## Mg2AuSn [P4/mmm, No. 123], silver-on-gold substitution (Ag_{Au}), 1-in-8 replacement
HSE06 results
density of states within about 0.4 eV of the Fermi level: 0.293 states/eV per atom

## ordered Sc0.5Al0.5N [P4mm, No. 99], titanium-on-scandium substitution (Ti_{Sc}) (site 1 of 3), 1-in-12 replacement
r2SCAN+D3(BJ)-ATM results
substitution energy: 0.38 eV